Q: What does HISS give for Tl substituting for Al (site 2 of 4) in Sr3MgAl8 [R3m] (1 in 32)?
A: The mean density of states in a window of roughly ±0.4 eV centred on E_F is 0.451 states/eV per atom.

Task: estimate the MACE-MPA-0 (machine-learned potential) result for the (100) facet of scandium tantalate (ScTaO₄) [Pmn2₁, no. 31] (5.9 Å film).
Answer: specific surface energy 0.50 J m⁻²

Q: What does DFT (r2SCAN) give for Cl substituting for O (site 3 of 3) in CsNbP2O8 [C2/m] (1 in 24)?
A: The calculated largest gap near E_F is 2.886 eV and the calculated E_gap (HOMO-LUMO) is 0.511 eV.

Q: What does hybrid DFT (HSE06) give for Cr₂V₅Ta [I4/mmm, no. 139]?
A: The atomic volume is 13.3 Å³ per atom.